Simulation summary

Task: estimate the r2SCAN result for an In atom (bonded to 5 O; to 4 O without the defect; 3.47 Å from the defect) at an O vacancy (charge 0; the missing O was bonded to 3 Ga; nearest metals Ga at 1.7 Å, Ga at 1.9 Å, Ga at 2.4 Å, Ga at 2.8 Å and Zn at 3.3 Å) in amorphous InGaZnO4 (cooled at 3 K/ps) (remark: not checked against measurements; a learned potential made the glass; with the core hole its sign may differ).
Answer: ΔEB(In 1s, initial state) with respect to the pristine-film In average 0.21 eV and change in the atom's initial-state In 1s binding energy on introducing the defect -0.46 eV